compound; functional; remark; distance to the closest Ru atom at the transition state for the easiest surface hop [angstrom]; perpendicular height at the transition state for the most favourable hop, referenced to the clean surface's highest atom [angstrom]; Bader charge at the transition state of the lowest-barrier hop [e]; absolute Hirshfeld spin moment of the adatom at the saddle point of the easiest hop [μB]
carbon adatom on ruthenium (0001); r2SCAN+rVV10; the program warned about an electronic state; 1.84; 1.15; -0.62; 0.00